Simulation summary

| crystal | symmetry | method | result |
|---|---|---|---|
| orthorhombic Ti2AlSn3 intermetallic | Amm2 | r²SCAN | density of states at the Fermi energy including spin-orbit interaction 0.38 per eV per atom |
| cubic WO3 (tungsten trioxide) | Im-3 | r2SCAN with spin–orbit coupling | k-linear conduction-band spin-splitting coefficient 0.00 eV Å |
| monoclinic lead copper bromide Pb5CuBr12 | C2/m | r2SCAN+U+rVV10 | Weiss temperature θ_W -0.068 K |
| orthorhombic Sr4Cu3Al intermetallic | Pmm2 | r²SCAN | spectral reflectance R(λ) at 450 nm 49 %; spectral reflectance R(λ) at 550 nm 62 %; spectral reflectance R(λ) at 633 nm 61 %; spectral reflectance R(λ) at 650 nm 61 % |
| monoclinic calcium lead sulfide Ca5PbS6 | C2/m | r²SCAN | heat of formation -2.15 eV per atom |
| monoclinic lithium protactinium plutonium sulfide Li3PaPu2S6 | C2/m | r²SCAN | density of states at the Fermi energy 0.51 per eV per atom |
| rhombohedral Ba3Pd8In intermetallic | R3m | r²SCAN | density of states at the Fermi energy 0.40 per eV per atom |
| Ag3Au2Zn4 | C2/m | r²SCAN | ⟨ε_2^inter⟩ (800–2500 nm) 21 |